DFT results

single Fe adatom on α-cristobalite SiO2(101) with 2.4 OSiMe3 and 2.4 OH per nm², not reacted with the substrate; PBEsol (remark: the same calculation in r2SCAN+rVV10 missed its lab check; may include a change of the surface itself; an atom lies within the surface); binding energy against the free atom (positive if bound) 0.65 eV
one Mg atom adsorbed on the Ta-terminated side of a clean θ-TaN(0001) slab, not reacted with the substrate; PBEsol (remark: the same calculation in r2SCAN+rVV10 missed its lab check); binding energy against the free atom (positive if bound) 2.41 eV
single Pd adatom on hydroxylated monoclinic HfO2(-111), with 2.3 terminal OH and 2.3 bridging OH per nm², not reacted with the substrate; PBEsol (remark: the same calculation in r2SCAN+rVV10 missed its lab check); binding energy against the free atom (positive if bound) 2.68 eV
single Ir adatom on fluorinated α-Al2O3(0001), with 15.3 bridging F per nm², not reacted with the substrate; r²SCAN+rVV10 (remark: this method missed its lab check); binding energy against the free atom (positive if bound) 0.26 eV